Calculated properties

Crystal & Space group & Case & Method & Theoretical smallest direct gap [eV] & Strain energy [meV atom⁻¹] & Average in-plane stress (tensile positive) [GPa] \\
\hline
Cs2PtCl2Br2 & Pmm2 & -3% equibiaxial strain in (001) & HISS & 4.087 & 5.442 & -0.763 \\